Simulation summary

- reaction Ir(C2H4)2(Cp)* → Ir(C2H4)(Cp)* + C2H4* on Ir(211) precovered with 7.7 CO per nm², lateral cell area: 1.82 nm²: harmonic transition-state theory on r²SCAN+rVV10//rev-vdW-DF2 (remark: the same calculation in rev-vdW-DF2 missed its lab check on clean surfaces' barriers; any barrier to entering the layer is left out; may be too fast, as any rise to the separated fragments isn't counted) log10 of the reaction probability per collision from the gas (300 °C, if the layer doesn't block it) 0.0
- the reaction Ru(hfac)2(CO)2* → Ru(CF3C(O)CC(CF3)O)(hfac)(CO)2* + H* on Ru(0001) precovered with 23.9 B per nm², 1.59 nm² cell, hfac: hexafluoroacetylacetonate: harmonic transition-state theory on RPBE//rev-vdW-DF2 (remark: the barrier may be too high, as the path starts above the reactants' lowest state; the search may have missed a lower arrangement of the layer; may be too fast, as any rise to the separated fragments isn't counted) log10 of the reaction probability per collision from the gas (300 °C) -26.5
- reaction Mo(CH2CHCH2)Cp(CO)2* → Mo(CH2CHCH2)(CO)2* + (Cp)* on Mo(321) precovered with 10.8 H per nm², lateral cell area: 1.67 nm²: harmonic transition-state theory on rev-vdW-DF2 (remark: this method missed its lab check on clean surfaces' barriers; the barrier may be too high, as the path starts above the reactants' lowest state; may be too fast, as any rise to the separated fragments isn't counted) log10 of the reaction probability per collision from the gas (300 °C, if the layer doesn't block it) 0.0